Task: estimate the AM05 result for rhombohedral AlCu in R-3m (+1.5% [0001] uniaxial strain, lateral dimensions fixed).
Answer: electronic DOS in a window of about ±0.2 eV centered on the Fermi energy 0.331 states/eV per atom and Fermi velocity averaged over the Fermi surface 9.249 10⁵ m/s

Q: What does HSE06@PBE give for γ-tellurium(IV) oxide in P2<sub>1</sub>2<sub>1</sub>2<sub>1</sub> (+0.75% (001) biaxial strain)?
A: The computed energy band gap is 4.05 eV.
When unstrained TeO2 (amorphous) is measured, the optical gap is 3.44 eV.

Q: What does LDA give for hcp elemental cadmium (remark: without LO-TO splitting)?
A: The highest phonon wavenumber at q = 0 (without LO–TO splitting) is 118 cm-1.

Task: estimate the PBE result for tetragonal Cd<sub>5</sub>Se<sub>4</sub>Te in I-4m2.
Answer: mass density 5.380 g cm⁻³, mean nearest-neighbour (NN) spacing 2.709 Å, lattice constant a 4.452 Å, length of lattice vector c 31.31 Å and ⟨d⟩ from the Cd site to its 4 NNs 2.723 Å

Task: estimate the LDA result for rhombohedral SnHfO<sub>3</sub> in R-3 (-3% (0001) biaxial strain).
Answer: harmonic average of the effective mass of holes over crystal directions 0.477 m_e, E(ε) − E(0) 19.11 meV/atom and mean in-plane stress σ<sub>∥</sub> (positive = tensile) -6.547 GPa

Task: estimate the r²SCAN result for a sheet of TaMoSe4 (+2% uniaxial strain in its plane, at right angles to a shortest lattice vector).
Answer: E<sub>vac</sub> − E<sub>F</sub> 5.62 eV

Q: What does PBEsol give for SbBN2 in R3m (-1.6% biaxial strain in the (0001) plane)?
A: The electronic DOS in a window of about ±0.2 eV centered on the Fermi energy is 0.218 states/eV per atom, the Fermi velocity averaged over the Fermi surface is 5.135 10⁵ m/s, the E(ε) − E(0) is 9.070 meV/atom and the mean in-plane stress σ<sub>∥</sub> (positive = tensile) is -8.990 GPa.

Task: estimate the MACE-MPA-0 (machine-learned potential) result for cubic dicalcium iron hexahydride in Fm-3m.
Answer: polycrystalline longitudinal sound velocity 6.958 km/s, shear sound speed (polycrystalline) 4.191 km/s and elastic-constant Debye temperature T<sub>D</sub> 654.0 K

Q: What does PET-MAD-S 1.6 (machine-learned potential) give for InGaN2 in P4/mmm?
A: The shear modulus (VRH average) is 122.3 GPa, the Young's modulus (Voigt–Reuss–Hill average) is 308.5 GPa, the elastic constant C<sub>11</sub> is 404.9 GPa, the elastic constant C<sub>12</sub> is 77.92 GPa, the elastic constant C<sub>13</sub> is 162.1 GPa and the elastic constant C<sub>33</sub> is 323.6 GPa.

Q: What does PBE give for monoclinic Ge<sub>5</sub>SiN<sub>8</sub> in Pm (at 5 GPa) (remark: doubtful)?
A: The harmonic average of the effective mass of holes over crystal directions is 8.324 m_e.

Q: What does PBE+U give for monoclinic YFeGe<sub>2</sub>O<sub>7</sub> in C2/m?
A: The lattice constant a is 10.84 Å, the b-axis lattice constant is 8.685 Å, the length of lattice vector c is 6.729 Å and the conventional unit-cell parameter β is 117.0 deg.

Task: estimate the PBEsol result for orthorhombic Zn<sub>2</sub>SeTe in Pmn2<sub>1</sub> (Pm ordering, 50% unlike pairs).
Answer: cell volume per atom 25.0 A^3/atom

Task: estimate the r²SCAN result for Cd3ZnSe4 in Pm.
Answer: computed E<sub>g</sub>^dir 1.153 eV

Task: estimate the PBEsol result for tetragonal CdHgO<sub>2</sub> in P4/mmm (+2.4% (001) biaxial strain).
Answer: computed energy band gap 0.00 eV

Task: estimate the PBE result for trigonal TaW<sub>2</sub>MoN<sub>4</sub> in P-3m1 (-2.4% (0001) biaxial strain).
Answer: electronic DOS in a window of about ±0.2 eV centered on the Fermi energy 0.404 states/eV per atom

Task: estimate the PBE+U result for hexagonal GdSm<sub>3</sub>Co<sub>14</sub>C<sub>6</sub> in P6/mmm.
Answer: cell volume per atom 11.4 A^3/atom

Q: What does PET-MAD-S 1.6 (machine-learned potential) give for Pb3S2Se in Immm (remark: without LO-TO splitting)?
A: The highest phonon wavenumber at q = 0 (without LO–TO splitting) is 200 cm-1.

Task: estimate the PBE0@PBE result for CdZnAl4O8 in F-43m.
Answer: computed energy band gap 5.49 eV

Q: What does PBEsol give for tetragonal HgSn<sub>4</sub>S<sub>5</sub> in I4/mmm?
A: The electronic DOS in a window of about ±0.2 eV centered on the Fermi energy is 0.229 states/eV per atom.

Q: What does HSE06 give for monoclinic diantimony tritelluride in C2/m?
A: The computed energy band gap is 0.45 eV.
In experiments on Sb2Te3 (phase not stated), the band gap is 0.3 eV (thermal gap, slowly crystallized samples; zero gap also reported).

Task: estimate the PBE result for Ga3Al2N2As3 in Imm2.
Answer: mass density 4.767 g cm⁻³, mean nearest-neighbour (NN) spacing 2.117 Å, lattice constant a 3.728 Å, b-axis lattice constant 18.55 Å, length of lattice vector c 5.198 Å and ⟨d⟩ from the N site to its 4 NNs 2.049 Å

Task: estimate the PBEsol result for hexagonal Ba<sub>2</sub>H<sub>3</sub>NO<sub>6</sub> in P-62m (under biaxial strain of +3.6% in the (0001) plane, other dimensions fixed).
Answer: mean nearest-neighbour (NN) spacing 1.380 Å, shortest Ba–neighbor distance in the first coordination shell 2.808 Å and distance from Ba to its farthest first-shell neighbor 3.091 Å

Task: estimate the PBEsol result for tetragonal BaCrSb<sub>2</sub> in I4/mmm (uniaxial [001] strain of +0.8%).
Answer: mean strain normal to the load axis -0.252 %

Task: estimate the revPBE result for Al2PSb in R3m.
Answer: cell volume per atom 25.7 A^3/atom